NbS (I41md) by MACE-MPA-0 (machine-learned potential) → B0 282 GPa
Zn3CdS3Se (Cm) by r2SCAN meta-GGA → B0 69 GPa
Bi2Sb2Se3Te3 (Pm) by MACE-MPA-0 (machine-learned potential) → B0 22 GPa
Ti2Ge2Te7 (C2/m) by PET-OMat-S (machine-learned potential) → B0 21 GPa